With DFT-r2SCAN, we obtain for a Cl interstitial in zirconium disilicide (space group #63) (most stable site, Cl takes a site of Si and pushes that atom out, Cl next to 2 Zr and 7 Si, host Si displaced off the lattice sites) a shortest Cl-Zr distance of 2.44 Å, a shortest Cl-Si distance of 2.59 Å and a distance of Cl from the nearest ideal Si site (a vacated one) of 0.61 Å.